{"formula": "BaMg2Bi2", "sg": "P-3m1", "case": "-1.5% biaxial strain in the (0001) plane", "xc": "r²SCAN+rVV10", "E_strained − E_unstrained [meV/atom]": 3.893, "average in-plane stress (tensile positive) [GPa]": -1.251}
{"formula": "O3-RhNaO2", "case": "+3% (0001) biaxial strain, out-of-plane dimension fixed", "xc": "MACE-MPA-0+D3(BJ) (machine-learned potential)", "E_strained − E_unstrained [meV/atom]": 19.92, "average in-plane stress (tensile positive) [GPa]": 9.140}
{"formula": "3R-MoS2", "case": "under biaxial strain of -0.75% in the (0001) plane", "xc": "PBE+D3(BJ)", "E_strained − E_unstrained [meV/atom]": 1.903, "average in-plane stress (tensile positive) [GPa]": -2.178}
{"formula": "MnPt3O8", "sg": "C2/m", "case": "-0.75% biaxial strain in the (001) plane", "xc": "MACE-MPA-0 (machine-learned potential)", "E_strained − E_unstrained [meV/atom]": 0.839, "average in-plane stress (tensile positive) [GPa]": -1.625}
{"formula": "ε-FeSi", "sg": "P213", "case": "-4.5% uniaxial strain along [111]", "xc": "SevenNet-0 (machine-learned potential)", "E_strained − E_unstrained [meV/atom]": 13.38, "tension-positive uniaxial stress [GPa]": -8.659}
{"formula": "Pt2Ni2GeSi3", "sg": "No. 6", "case": "-0.8% [010] uniaxial strain", "xc": "DFT (PBE)", "E_strained − E_unstrained [meV/atom]": 0.255, "tension-positive uniaxial stress [GPa]": -0.900}
{"formula": "Al2Ga4P5Sb", "sg": "No. 8", "case": "+1.6% (010) biaxial strain, out-of-plane dimension fixed", "xc": "GFN1-xTB (tight binding)", "E_strained − E_unstrained [meV/atom]": 5.681, "average in-plane stress (tensile positive) [GPa]": 2.376}
{"formula": "Ga4TeSe2S", "sg": "R3m", "case": "-2.4% biaxial strain in the (0001) plane", "xc": "CHGNet 0.3.0+D3(BJ) (machine-learned potential)", "E_strained − E_unstrained [meV/atom]": 6.413, "average in-plane stress (tensile positive) [GPa]": -1.650}
{"formula": "Ru6Ir", "sg": "P-3m1", "case": "-0.8% biaxial strain in the (10-10) plane", "xc": "GFN1-xTB (tight binding)", "E_strained − E_unstrained [meV/atom]": 2.361, "average in-plane stress (tensile positive) [GPa]": -3.887}
{"formula": "MgZnO2", "sg": "R-3m", "case": "+2.4% biaxial strain in the (0001) plane", "xc": "PBE+D3", "E_strained − E_unstrained [meV/atom]": 11.25, "average in-plane stress (tensile positive) [GPa]": 7.331}
{"formula": "polar orthorhombic ZrO2", "case": "+0.75% [001] uniaxial strain", "xc": "MACE-MPA-0 (machine-learned potential)", "E_strained − E_unstrained [meV/atom]": 0.659, "tension-positive uniaxial stress [GPa]": 2.389}
{"formula": "BiSb3S3Te3", "case": "sheet, +6% biaxial strain in its plane", "xc": "DFT (PBE)", "E_strained − E_unstrained [meV/atom]": 36.07, "mean in-plane stress (σxx + σyy)/2 (negative in compression) [N/m]": 2.698}
{"formula": "cubic MgO2", "case": "under biaxial strain of +1% in the (110) plane", "xc": "PET-MAD-S 1.6 (machine-learned potential)", "E_strained − E_unstrained [meV/atom]": 1.600, "average in-plane stress (tensile positive) [GPa]": 2.692}
{"formula": "AlN", "sg": "F-43m", "case": "+2% uniaxial strain along [001]", "xc": "RPBE", "E_strained − E_unstrained [meV/atom]": 2.543, "tension-positive uniaxial stress [GPa]": 3.881}
{"formula": "WHfO4", "sg": "No. 7", "case": "-2.25% (100) biaxial strain, out-of-plane dimension fixed", "xc": "DFT (PBE)", "E_strained − E_unstrained [meV/atom]": 16.52, "average in-plane stress (tensile positive) [GPa]": -10.27}
{"formula": "CuInPI", "sg": "I212121", "case": "+3% biaxial strain in the (100) plane", "xc": "PET-OMat-S (machine-learned potential)", "E_strained − E_unstrained [meV/atom]": 6.603, "average in-plane stress (tensile positive) [GPa]": 1.217}
{"formula": "Co2MoTa", "sg": "No. 65", "case": "[001]–[100] shear strain: +3.6%", "xc": "DFT (PBEsol)", "E_strained − E_unstrained [meV/atom]": 1.265, "σ_shear [GPa]": 0.859}
{"formula": "Ga2InP2As", "sg": "Imm2", "case": "-2.4% uniaxial strain along [100], other dimensions held", "xc": "DFT (PBEsol)", "E_strained − E_unstrained [meV/atom]": 5.665, "tension-positive uniaxial stress [GPa]": -3.428}
{"formula": "WS2", "sg": "No. 194", "case": "+4.5% [1-100] uniaxial strain", "xc": "r²SCAN+rVV10", "E_strained − E_unstrained [meV/atom]": 25.11, "tension-positive uniaxial stress [GPa]": 9.566}
{"formula": "Li8GeO6", "sg": "No. 185", "case": "+0.5% [1-100] uniaxial strain", "xc": "PET-OMat-S (machine-learned potential)", "E_strained − E_unstrained [meV/atom]": 0.088, "tension-positive uniaxial stress [GPa]": 0.589}
{"formula": "GaInO3", "sg": "No. 155", "case": "under biaxial strain of +1.2% in the (0001) plane", "xc": "DFT (PBE)", "E_strained − E_unstrained [meV/atom]": 3.398, "average in-plane stress (tensile positive) [GPa]": 4.083}
{"formula": "TiZrHf2O8", "sg": "No. 121", "case": "-1.6% [100] uniaxial strain", "xc": "PET-OMAD-S (machine-learned potential)", "E_strained − E_unstrained [meV/atom]": 2.619, "tension-positive uniaxial stress [GPa]": -4.923}
{"formula": "C54 TiSi2", "sg": "No. 70", "case": "+2% uniaxial deformation along [001], cell otherwise fixed", "xc": "PET-OMat-S (machine-learned potential)", "E_strained − E_unstrained [meV/atom]": 5.981, "tension-positive uniaxial stress [GPa]": 6.593}
{"formula": "ordered SnS1.25Se0.75", "sg": "No. 156", "case": "under biaxial strain of +1% in the (0001) plane", "xc": "PET-OMat-S+D3(BJ) (machine-learned potential)", "E_strained − E_unstrained [meV/atom]": 1.904, "average in-plane stress (tensile positive) [GPa]": 1.298}